formula; space group; method; lattice parameter a [Å]; b [Å]; cell length c [Å]; volumetric mass density [g/cm^3]; average distance from each atom to its closest neighbor [Å]
LaYO3; Imma; r2SCAN; 6.007; 8.672; 5.936; 5.924; 2.262